Computed values

ωB97M-V/SMD//B3LYP-D4 gives the aqueous cleavage of the Si-O bond of SiF3-OSi(CH3)3 (a cluster model of a silylated oxide or low-k film) by HF (3 further explicit waters, etchant at 1 mol/L, associative path) (remark: this method missed its lab check; the change with temperature is unreliable) a Gibbs energy barrier at 80 °C (largest rise from the reactants or any minimum reached first) of 54.5 kJ/mol and a log10 of the Eyring rate per bond in s⁻¹ (80 °C, 1 mol/L of etchant) of 4.8.
ωB97M-V/SMD//B3LYP-D4 predicts that OH⁻-mediated Si–O bond scission in the SiO2 model cluster SiF3-OSi(OH)2F in water (3 further explicit waters, etchant at 1 mol/L, associative path) (remark: this method missed its lab check; the change with temperature is unreliable) has a Gibbs energy barrier at 80 °C (largest rise from the reactants or any minimum reached first) of 72.8 kJ/mol and a log10 of the Eyring rate per bond in s⁻¹ (80 °C, 1 mol/L of etchant) of 2.1.